First-principles data

We ran r2SCAN+rVV10 on (111)-oriented bixbyite-phase In₂O₃ with HBr adsorbed on its previously bare surface at an areal density of 1.7 nm⁻² (1.78 nm² cell) (remark: from a provisional projection) and found that its mean ICOHP of the intact back bonds to O before the modification (surface In bonded to 1 Br of the added atoms) is -3.83 eV and its mean ICOHP of the intact back bonds to O after the modification (surface In bonded to 1 Br of the added atoms) is -3.51 eV.
We ran GGA-PBEsol on an isolated Ru adatom on a 1T-HfS₂ monolayer (remark: the same calculation in r2SCAN+rVV10 missed its lab check on metal adatoms) and found that its adsorption energy from the free atom (negative if bound) is -5.698 eV.
When wurtzite GaN with In on 8.33% of the cation sites ((0001) film at -3% biaxial strain, one quasi-random Ga44In4N48 cell) is calculated with r2SCAN+rVV10, the density is 6.543 g/cm³, the effective polar phonon frequency (perpendicular to c) is 584 cm-1 and the effective polar phonon frequency (along c) is 558 cm-1.
We ran r²SCAN on interstitial Zr in monoclinic ZrO2 (P21/c) (charge +2) and found that its Bader charge of Zr (one atom 2.9 Å from the defect's centre) is 2.58 e, its Bader charge of Zr (one atom 3.0 Å from the defect's centre) is 2.60 e, its Bader charge of O (one atom 3.2 Å from the defect's centre) is -1.36 e, its Bader charge of Zr (one atom 3.2 Å from the defect's centre) is 2.64 e, its Bader charge of Zr (one atom 3.3 Å from the defect's centre) is 2.66 e and its Bader charge of O (one atom 3.4 Å from the defect's centre) is -1.36 e.
We ran RPBE//rev-vdW-DF2 on the reaction NH3* → NH2* + H* on Si-terminated MnP-type RhSi(011) (axes b < a < c) and found that its activation barrier from the adsorbed reactant is 0.91 eV and its energy of the transition state relative to the gas-phase reactant is 0.18 eV.
We ran r²SCAN on an In atom (bonded to 4 O; 3.15 Å from the defect) at an O vacancy holding one H (charge -1; as H on metal; the missing O was bonded to 2 In, 1 Ga and 1 Zn; nearest metals In at 1.9 Å, Ga at 1.9 Å, Zn at 2.0 Å, In at 2.7 Å and Ga at 3.6 Å) in InGaZnO₄ quenched into the amorphous state at 270 K ps⁻¹ (remark: such values missed their lab check, which had only other elements; a learned potential made the glass; it may ionize in a larger cell; metals trap two of the electrons, and in HSE06 such forms are almost never as stable as charge +1) and found that its quadrupole coupling C_Q of ¹¹⁵In is 121 MHz and its field-gradient asymmetry η is 0.88.
We ran r²SCAN on a complex of Mg incorporated on the Si sublattice and a H interstitial defect (Mg_Si–Hᵢ) in β-Si₃N₄ (charge -1, C1 symmetry, local vibrational mode: the 3rd highest of 3 found about its light atoms, mostly of atoms other than the defect's H, in a phonon gap) (remark: further local modes may be missing; may lie within the host's longitudinal optical band) and found that its share of the mode's kinetic energy (on an N 1.04 Å from the defect's H) is 0.50, its share of the mode's kinetic energy (on a nearby Si, the higher in share of 2 such) is 0.14 and its share of the mode's kinetic energy (on a nearby Si, the lower in share of 2 such) is 0.14.
When polar orthorhombic (Pca21) HfO2 with uncompensated vacancies on 1.56% of the O sites ((111) film at 0% biaxial strain, Hf32O63 cell, single domain, axis 1 the long one and 3 along the polarization as counted from fluorite) is calculated with r²SCAN (remark: not checked against measurements), the elastic constant C44 is 97 GPa, the elastic constant C55 is 94 GPa and the elastic constant C66 is 137 GPa.
When trimethylchlorosilane adsorbed on clean RuAl(110) (coverage 1.00 per nm², intact) is calculated with rev-vdW-DF2 (remark: the same calculation in r2SCAN+rVV10 missed its lab check; at best metastable, as a reacted form is lower in r2SCAN+rVV10), the adsorption energy (negative if bound) is -0.77 eV.
We ran transition-state theory on ωB97M-V//r2SCAN+rVV10 on the reaction O-H* + Hf(NMe2)4 → O-Hf(NMe2)3* + HNMe2 (Hf(NMe2)4 = tetrakis(dimethylamido)hafnium) at a full inhibitor layer of butanethiol (bound by BuSH + OH* → C4H9S* + H2O; 3.3 per nm²), less one molecule per cell, on amorphous HfO₂ with 6.7 OH per 100 Å² of surface (1.19 nm² cell, gas at 10 Pa) (remark: not checked against measurements; an unconfirmed saddle; one patch of a glass that a learned potential made; the separated products may be too high; with estimated vibrations) and found that its log10 of the net rate per site in s⁻¹, ignoring competing reactions (150 °C) is 4.1, its log10 of the net rate per site in s⁻¹, ignoring competing reactions (250 °C) is 4.1 and its log10 of the net rate per site in s⁻¹, ignoring competing reactions (350 °C) is 3.9.
When a Zn atom (bonded to 4 O; 3.46 Å from the defect) at an O vacancy (charge 0; the missing O was bonded to 2 In and 2 Zn; nearest metals Zn at 1.6 Å, In at 2.0 Å, Zn at 2.2 Å, In at 2.6 Å and Zn at 2.7 Å) in amorphous indium zinc oxide with an atomic In:Zn ratio of 1:3 is calculated with LAK on r2SCAN geometries (remark: such values missed their lab check; a learned potential made the glass; it may ionize in a larger cell), the quadrupole coupling C_Q of ⁶⁷Zn is 20.8 MHz.
We ran r²SCAN on wurtzite GaN alloyed with B at 4.17% of the cation sites ((0001) film at -2% biaxial strain, one quasi-random Ga46B2N48 cell, single domain) (remark: the same calculation in r2SCAN+rVV10 missed its lab check) and found that its piezoelectric constant d33,f of a clamped film (along its normal) is 0.97 pm/V.
When the aqueous cleavage of the Ge-Ge bond of GeF3-GeH3 (a cluster model of germanium) by water (3 further explicit waters, in pure water, a second alternative to the lowest path found, associative path) is calculated with ωB97M-V/C-PCM//B3LYP-D4 (remark: this method missed its lab check; rough, as a constrained structure stands in for a saddle; ωB97M-V's barriers for Ge and SiGe are far above those from measured etch rates), the Gibbs energy barrier at 25 °C (largest rise from the reactants or any minimum reached first) is 198.7 kJ/mol.
We ran GGA-PBEsol on amorphous-phase W₅₄Si₃₆N₁₀ (melt-quenched) (remark: a learned potential made the glass) and found that its density of states at the Fermi level is 0.48 states/(eV atom).
When Mo incorporated on the Cu sublattice (Mo_Cu) in cuprite (Cu₂O) is calculated with r²SCAN, the distance from the Mo atom to its nearest neighbour, O (charge +1) is 1.74 Å, the displacement of the Mo atom from the lattice site (charge +1) is 0.32 Å, the distance from the Mo atom to its nearest neighbour, O (charge 0) is 1.75 Å, the displacement of the Mo atom from the lattice site (charge 0) is 0.52 Å, the distance from the Mo atom to its nearest neighbour, O (charge -1) is 1.75 Å and the displacement of the Mo atom from the lattice site (charge -1) is 0.51 Å.
We ran optB88-vdW//r2SCAN+rVV10 on MoCl5 adsorbed on a full inhibitor layer of trimethoxy(phenyl)silane (bound by SiPh(OMe)3 → SiC9H13O3* + ½ H2; 1.3 per nm²) on bare W(110) (1.48 nm² cell) (remark: not checked against measurements) and found that its molecular adsorption energy (negative if bound) is -3.24 eV.